With DFT-HSE06, we obtain for LaPtSi in I41md, #109 (biaxially strained by -1.5% in the (001) plane) (remark: without LO-TO splitting) a highest phonon wavenumber at q = 0 (without LO–TO splitting) of 332 cm^-1.
In experiments on AgInTe2 (I-42d), the smallest direct gap is 1.12 eV (300 K, absorption). Calculations on AgInTe2 (silver indium telluride) in I-42d, #122 with r2SCANh yield a calculated minimum direct band gap of 1.081 eV.
With DFT-r2SCAN, we obtain for Ta2O5 (tantalum pentoxide) in C2/m, #12 a Θ_D (elastic) of 268.5 K.
Calculations on Sb2S2Se in R-3m, #166 with r2SCAN+D3(BJ) yield an electron band mass of 0.20 m₀.
With DFT-r2SCAN, we obtain for Cu3Ir4Si2 in P-3m1, #164 (remark: without LO-TO splitting) a highest phonon wavenumber at q = 0 (without LO–TO splitting) of 328 cm^-1.
With GFN1-xTB (tight binding), we obtain for Ga4PAs2Sb in P-42m, #111 a bulk modulus of 60 GPa.
With MACE-MPA-0 (machine-learned potential), we obtain for BeZn4Se2Te3 in Cm, #8 (under an applied pressure of 1 GPa) a volume per atom of 25.3 A^3/atom.
With TASK, we obtain for MgYNS in P4/mmm, #123 an electron band mass of 0.34 m₀.
With r2SCAN+rVV10, we obtain for KCaI2Br in P1, #1 an electron band mass of 0.34 m₀.
With DFT (LDA), we obtain for Cu4TiSe4 in I-42m, #121 an electron band mass of 0.79 m₀.
With DFT-HSE06, we obtain for PbSi4C in Imm2 (-2.4% uniaxial strain along [010]) (remark: without LO-TO splitting) a highest phonon wavenumber at q = 0 (without LO–TO splitting) of 660 cm^-1.
Calculations on NaCuHgSnSe4 in I-4 (-1.2% biaxial strain in the (110) plane) with DFT-PBEsol (remark: without LO-TO splitting) yield a highest phonon wavenumber at q = 0 (without LO–TO splitting) of 233 cm^-1.
With DFT-PBEsol, we obtain for ScZr2Al in I4/mmm, #139 a ⟨ρλ⟩ (orientational average) of 10.02 10⁻¹⁶ Ω m², a (ρλ)_ab of 8.144 10⁻¹⁶ Ω m², a ρ_0 × λ (∥ c) of 18.56 10⁻¹⁶ Ω m², a ν_VRH of 0.287, a polycrystalline longitudinal sound velocity of 5.411 km/s and a polycrystalline shear wave velocity of 2.958 km/s.
Calculations on ZrWSn2Se3S5 in P1, #1 with DFT-HSE06 yield a density of states N(E) averaged over approximately E_F ± 0.4 eV of 0.262 states/eV per atom.
With DFT-HSE06, we obtain for W in Pm-3n (+1% uniaxial strain along [110]) (remark: without LO-TO splitting) a highest phonon wavenumber at q = 0 (without LO–TO splitting) of 248 cm^-1.
With DFT-HSE06, we obtain for Au2In3Ag in P-4m2, #115 a volume per atom of 23.0 A^3/atom.
Calculations on Al2BP3 in I-4m2, #119 with PET-OMat-S (machine-learned potential) yield a volume per atom of 17.6 A^3/atom.
With DFT-HSE06, we obtain for Ga4Al2PSb5 in P3m1 (remark: doubtful: it includes the strain energy of another functional's geometry) a formation enthalpy of -0.27 eV atom⁻¹.
With DFT-PBEsol, we obtain for Sr3S2Te in P-3m1, #164 a m_h* (harmonic average over directions) of 0.482 m₀, a shear modulus (VRH average) of 29.52 GPa, an isotropic Young's modulus in the Voigt–Reuss–Hill (VRH) scheme of 73.02 GPa, a second-order elastic constant C11 of 82.66 GPa and a second-order elastic constant C12 of 24.19 GPa.
Calculations on PtB (platinum monoboride) in P63/mmc, #194 with rev-vdW-DF2 yield a lowest q = 0 optical phonon frequency ν_opt (minus sign if imaginary) of 109.5 cm^-1.
Calculations on Na2In2S3Se in C2 with r2SCAN+SOC yield a volume per atom of 27.4 A^3/atom.
Calculations on LiZnAsO4 in I-4, #82 with SevenNet-l3i5+D3(BJ) (machine-learned potential) yield a volume per atom of 13.1 A^3/atom.
With DFT-PBEsol, we obtain for SrAgZn in P4/nmm, #129 a second-order elastic constant C33 of 50.65 GPa, a second-order elastic constant C44 of 21.35 GPa, a ħω_p (directional average) of 4.713 eV, a basal-plane Drude plasma energy ħω_p of 5.379 eV, a ħω_p,c of 2.960 eV and a ⟨ρλ⟩ (orientational average) of 15.32 10⁻¹⁶ Ω m².
Calculations on CaZrSe2 in P63/mmc, #194 with DFT-PBEsol yield a volume per atom of 21.9 A^3/atom.
With DFT-r2SCAN, we obtain for CuIn3Sb2Te2 in P-4m2, #115 (uniaxial strain ε = -3% along [100]) a lowest q = 0 optical phonon frequency ν_opt (minus sign if imaginary) of 34.83 cm^-1.
Calculations on Ba2SrSeO6 in Fm-3m with DFT (LDA) yield a calculated minimum direct band gap of 2.920 eV.
With HSE03, we obtain for MoNiAl2 in Fm-3m (+3% biaxial strain in the (001) plane) (remark: without LO-TO splitting) a highest phonon wavenumber at q = 0 (without LO–TO splitting) of 314 cm^-1.
Calculations on Ga2Al3P2N3 in R3m with PET-MAD-S 1.6 (machine-learned potential) yield a second-order elastic constant C44 of 63.40 GPa, a ν_VRH of 0.265, a Vickers hardness H_V from an empirical formula of 10.46 GPa, a polycrystalline longitudinal sound velocity of 7.567 km/s, a polycrystalline shear wave velocity of 4.277 km/s and a Θ_D (elastic) of 584.6 K.
Calculations on Ca4BiTe2Br in I4/mmm with BEEF-vdW (remark: doubtful) yield an electron band mass of 0.42 m₀.
With DFT-HSE06, we obtain for Al3BP3Sb in P3m1, #156 a density of states N(E) averaged over approximately E_F ± 0.2 eV of 0.088 states/eV per atom.
Measurements on MgGeO3 (phase not stated) find a formation enthalpy of -1208.3 kJ/mol, or -2.5046 eV/atom (298 K). Calculations on ilmenite-type magnesium metagermanate with BLYP yield a formation enthalpy of -2.18 eV atom⁻¹.
With WC, we obtain for AuGaSe2 in C2, #5 a volume per atom of 23.2 A^3/atom.